DFT results

Formula  Symmetry  Case  Method  Remark  Result
amorphous hydrogenated silicon carbide (a-SiC:H) containing 42 at.% hydrogen (Si40C44H60 model)  -  one HF molecule, deepest energy well in a single cell, centered 2.5 Å from the closest atom of the undisturbed matrix, with a closest contact of 1.87 Å between H and C  r²SCAN on r²SCAN+rVV10 geometries  not checked against measurements; the glass is a bond-switching model  E_sol (vs. free gas, < 0 if bound) -0.32 eV
indium interstitial in hydrogenated silicon nitride glass (SiN:H), 20 at.% hydrogen  -  charge state +1, EF at midgap, averaged over the lowest-energy site of each cell  HSE06 on r²SCAN geometries  not checked against measurements; the glass is a bond-switching model; the guest binds to a flaw of the glass in some cells  solution energy relative to a free indium atom -0.94 eV
non-crystalline sp² BN  -  one N2 molecule, deepest energy well in a single cell, centered 3.23 Å from the closest atom of the undisturbed matrix, with a closest contact of 3.07 Å between N and B  r²SCAN+rVV10  not checked against measurements; the glass is a bond-switching model; for the intact gas, which may also react with the glass  E_sol (vs. free gas, < 0 if bound) -0.40 eV; E_sol(with ZPE) − E_sol(without ZPE) 0.02 eV
Ni3Al  Pm-3m  interstitial C, most stable site, C next to 6 Ni, C taken from diamond  r²SCAN+rVV10 on rescaled r²SCAN geometries  not checked against measurements; run without spin, though r2SCAN would give the crystal moments  dissolution energy neglecting zero-point vibrations -0.36 eV
zinc interstitial in hydrogenated SiCN glass, 39 at.% hydrogen  -  charge state +2, EF at midgap, averaged over the lowest-energy site of each cell  r2SCAN  not checked against measurements; the glass is a bond-switching model; the glass settled further in some cells  incorporation energy with respect to bulk Zn 3.24 eV; solution energy relative to a free zinc atom 1.77 eV
NiSi  Pnma  Al replacing Ni, element-rich limits at μi = μi(pure element) or where a vacancy formation energy reaches zero, other compounds neglected  PBEsol on r²SCAN geometries  not checked against measurements  defect formation energy of dissolved Al, Ni-rich chemical potentials, bulk Al reference 2.28 eV; defect formation energy of dissolved Al, Si-rich chemical potentials, bulk Al reference 1.10 eV
an extra Zn atom in amorphous SiO2 of ordinary density, built by bond switching  -  charge +2, Fermi level at mid-gap, mean over cells' lowest sites  HSE06 on r²SCAN geometries  not checked against measurements; the glass is a bond-switching model  solution energy relative to a free zinc atom 1.17 eV
Nb2N  P-31m  H trapped at a vacancy of N, the lowest of the inequivalent N sites, H next to 6 Nb, including the vacancy's formation, H taken from H2 gas, removed N referred to the pure element  r²SCAN+rVV10 on rescaled r²SCAN geometries  not checked against measurements  dissolution energy neglecting zero-point vibrations 3.14 eV; zero-point-corrected dissolution energy (zero-point term from r²SCAN) 3.15 eV
an extra Cu atom in amorphous WSi2  -  relaxed from the largest voids, mean over sites  PBEsol on r²SCAN geometries  not checked against measurements; a learned potential made the glass  incorporation energy with respect to bulk Cu -0.10 eV
non-crystalline HfO2  -  one He atom, deepest energy well in a single cell, centered 2.35 Å from the closest atom of the undisturbed matrix, with a closest contact of 2.40 Å between He and O  rev-vdW-DF2 on r²SCAN+rVV10 geometries  not checked against measurements; a learned potential made the glass  E_sol (vs. free gas, < 0 if bound) 0.24 eV
Al2Cu  I4/mcm  Ge replacing Al, element-rich limits at μi = μi(pure element) or where a vacancy formation energy reaches zero, other compounds neglected  RPBE on r²SCAN geometries  not checked against measurements  defect formation energy of dissolved Ge, Cu-rich chemical potentials, bulk Ge reference 0.15 eV; defect formation energy of dissolved Ge, Al-rich chemical potentials, bulk Ge reference 0.38 eV
AlCV2  P63/mmc  Co replacing vanadium  PBEsol on r²SCAN geometries  not checked against measurements  solution energy of Co relative to bulk Co and bulk V 1.53 eV
CTi  Fm-3m  Au replacing C  PBEsol on r²SCAN geometries  not checked against measurements  dissolution energy of Au with bulk Au and diamond as reference states 4.86 eV
CoSi2  Fm-3m  Au replacing Si, element-rich limits at μi = μi(pure element) or where a vacancy formation energy reaches zero, other compounds neglected  PBEsol on r²SCAN geometries  not checked against measurements  defect formation energy of dissolved Au, Co-rich chemical potentials, bulk Au reference 1.43 eV; defect formation energy of dissolved Au, Si-rich chemical potentials, bulk Au reference 2.30 eV
SiTi  Pnma  F trapped at a vacancy of Si, Si vacancy creation plus F insertion beside 3 Ti, chemical potentials set by F2 gas and pure silicon  RPBE on rescaled r²SCAN geometries  not checked against measurements  dissolution energy neglecting zero-point vibrations -0.85 eV; zero-point-corrected dissolution energy (zero-point term from r²SCAN) -0.83 eV
non-crystalline Al2O3  -  one H2 molecule, deepest energy well in a single cell, centered 2.46 Å from the closest atom of the undisturbed matrix, with a closest contact of 2.15 Å between H and O  rev-vdW-DF2 on r²SCAN+rVV10 geometries  not checked against measurements; a learned potential made the glass  E_sol (vs. free gas, < 0 if bound) 0.02 eV
TiSi2  Fddd  Nb on Ti's site  RPBE on r²SCAN geometries  not checked against measurements  solution energy of Nb relative to bulk Nb and bulk Ti -0.09 eV
interstitial Mg in a bond-switching model of normal-density amorphous SiO2  -  charge state +2, EF at midgap, averaged over the lowest-energy site of each cell  r2SCAN  not checked against measurements; the glass is a bond-switching model  incorporation energy with respect to bulk Mg -0.05 eV; solution energy relative to a free magnesium atom -1.76 eV
amorphous hydrogenated carbon (a-C:H) containing 36 at.% hydrogen (C96H54 model)  -  one NO molecule, deepest energy well in a single cell, centered 2.84 Å from the closest atom of the undisturbed matrix, with a closest contact of 2.58 Å between N and H  r²SCAN on r²SCAN+rVV10 geometries  not checked against measurements; the glass is a bond-switching model; the search can miss sites where the gas takes an electron or reacts  E_sol (vs. free gas, < 0 if bound) -0.16 eV
amorphous AlN with one added Al atom  -  total cell charge 0, mean over cells of the lowest-energy site  HSE06 on r²SCAN geometries  not checked against measurements; a learned potential made the glass; charge or spin leaves the guest in some cells; an electronic state is unsure  solution energy relative to a free aluminum atom -2.51 eV
NTa  P-6m2  Al replacing Ta, element-rich limits at μi = μi(pure element) or where a vacancy formation energy reaches zero, other compounds neglected  optB86b-vdW on r²SCAN geometries  not checked against measurements  defect formation energy of dissolved Al, Ta-rich chemical potentials, bulk Al reference 2.49 eV; defect formation energy of dissolved Al, N-rich chemical potentials, bulk Al reference -0.18 eV
CTa2  P-3m1  Co interstitial  PBEsol on r²SCAN geometries  not checked against measurements  E_sol(Co) vs. bulk Co 3.70 eV
single interstitial Ru atom in a-SiBCN:H with 8% H  -  charge state +3, EF at midgap, averaged over the lowest-energy site of each cell  DD-PBE0 on r²SCAN geometries  not checked against measurements; the glass is a bond-switching model; the guest binds to a flaw of the glass in some cells; the glass settled further in some cells; charge or spin leaves the guest in some cells  solution energy relative to a free ruthenium atom -2.28 eV
NNb  P-6m2  Cu replacing N, element-rich limits at μi = μi(pure element) or where a vacancy formation energy reaches zero, other compounds neglected  optB86b-vdW on r²SCAN geometries  not checked against measurements  defect formation energy of dissolved Cu, Nb-rich chemical potentials, bulk Cu reference 5.46 eV; defect formation energy of dissolved Cu, N-rich chemical potentials, bulk Cu reference 8.13 eV
AlRu  Pm-3m  Cl interstitial, Cl absorbed from Cl2 gas into its preferred site, coordinated to 2 Al and 4 Ru  r²SCAN+rVV10 on rescaled r²SCAN geometries  not checked against measurements  dissolution energy neglecting zero-point vibrations 4.50 eV; zero-point-corrected dissolution energy (zero-point term from r²SCAN) 4.55 eV
amorphous GeSe2 with one added Ru atom  -  total cell charge 0, mean over cells of the lowest-energy site  DD-PBE0 on r²SCAN geometries  not checked against measurements; a learned potential made the glass; the guest binds to a flaw of the glass in some cells  solution energy relative to a free ruthenium atom -6.20 eV
TiAl3  I4/mmm  H trapped at a vacancy of Al, the lowest of the inequivalent Al sites, H next to 2 Ti and 2 Al, including the vacancy's formation, H taken from H2 gas, removed Al referred to the pure element  RPBE on rescaled r²SCAN geometries  not checked against measurements  dissolution energy neglecting zero-point vibrations 2.11 eV; zero-point-corrected dissolution energy (zero-point term from r²SCAN) 2.11 eV
aluminum interstitial in hydrogenated SiCN glass, 21 at.% hydrogen  -  charge state +1, EF at midgap, averaged over the lowest-energy site of each cell  DD-PBE0 on r²SCAN geometries  not checked against measurements; the glass is a bond-switching model; the guest binds to a flaw of the glass in some cells; the glass settled further in some cells  solution energy relative to a free aluminum atom -5.15 eV
borophosphosilicate glass with three B and two P to 14 Si (modelled as Si28B6P4O75)  -  one CH4 molecule, at one cell's lowest site, centred 2.97 Å from the nearest atom of the undisturbed glass, closest contact H to O 2.52 Å  r²SCAN+rVV10  not checked against measurements; the glass is a bond-switching model  E_sol (vs. free gas, < 0 if bound) -0.28 eV; E_sol(with ZPE) − E_sol(without ZPE) 0.06 eV
amorphous Ru50Ta50 with one added Ag atom  -  inserted into the largest voids, then relaxed, average over sites  RPBE on r²SCAN geometries  not checked against measurements; a learned potential made the glass  incorporation energy with respect to bulk Ag 1.49 eV
thallium interstitial in hydrogenated silicon nitride glass (SiN:H), 20 at.% hydrogen  -  total cell charge 0, mean over cells of the lowest-energy site  DD-PBE0 on r²SCAN geometries  not checked against measurements; the glass is a bond-switching model; the guest binds to a flaw of the glass in some cells  solution energy relative to a free thallium atom 0.01 eV
AlNi  Pm-3m  Cl interstitial, Cl absorbed from Cl2 gas into its preferred site, coordinated to 2 Ni and 2 Al  RPBE on rescaled r²SCAN geometries  not checked against measurements; the small cell strains the interstitial, raising its energy  dissolution energy neglecting zero-point vibrations 5.47 eV; zero-point-corrected dissolution energy (zero-point term from r²SCAN) 5.52 eV